Task: estimate the r2SCAN+SOC result for Cl substituting for Te in Y4As3Te (space group P63/mmc) (1 in 6).
Answer: density of electronic states g(E) within roughly 0.4 eV on either side of the Fermi level 0.283 states/eV per atom

Q: What does MS-PBEl give for Ni3Ge2 (space group P2/c)?
A: The density of electronic states g(E) within roughly 0.4 eV on either side of the Fermi level is 0.493 states/eV per atom.

Task: estimate the AM05 result for an In_Pd center in PdNiGe (space group P4/nmm) (12.5% In).
Answer: density of electronic states g(E) within roughly 0.4 eV on either side of the Fermi level 0.400 states/eV per atom

Q: What does r2SCAN-L give for a neutral Va_C center in Sc4CNO2 (space group I4/mmm) (40-atom cell)?
A: The density of electronic states g(E) within roughly 0.4 eV on either side of the Fermi level is 0.230 states/eV per atom.

Q: What does HISS give for Nb4AlC3 MAX phase?
A: The density of electronic states g(E) within roughly 0.4 eV on either side of the Fermi level is 0.253 states/eV per atom.

Q: What does GAM give for a Ga_Pt center in MgScPtCu (space group F-43m) (1 in 8)?
A: The density of electronic states g(E) within roughly 0.4 eV on either side of the Fermi level is 0.568 states/eV per atom.

Q: What does HSEsol give for WNbV2C3 (space group Cm)?
A: The density of electronic states g(E) within roughly 0.4 eV on either side of the Fermi level is 0.410 states/eV per atom.

Q: What does r2SCAN+SOC give for a Ca_Ba center in BaSi2 (space group P6/mmm) (1 in 12)?
A: The density of electronic states g(E) within roughly 0.4 eV on either side of the Fermi level is 0.522 states/eV per atom.

Q: What does DFT (PBEsol) give for ScAg2In4 (space group P4/mmm)?
A: The density of electronic states g(E) within roughly 0.4 eV on either side of the Fermi level is 0.357 states/eV per atom.

Q: What does DFT (PBEsol) give for β-LiSn (space group I41/amd)?
A: The density of electronic states g(E) within roughly 0.4 eV on either side of the Fermi level is 0.285 states/eV per atom.

Q: What does HSE06 hybrid DFT give for a neutral Y vacancy (11-fold site) in Y6NiSb2 (space group P-62m) (27-atom cell)?
A: The density of electronic states g(E) within roughly 0.4 eV on either side of the Fermi level is 0.575 states/eV per atom, the spin polarization ratio near the Fermi energy is 16.85 % and the maximum atom-resolved spin moment is 0.450 μB.

Q: What does r2SCAN meta-GGA give for a Sn_Ni center in Ti2Ni (space group Fd-3m) (1 in 8)?
A: The density of electronic states g(E) within roughly 0.4 eV on either side of the Fermi level is 1.179 states/eV per atom.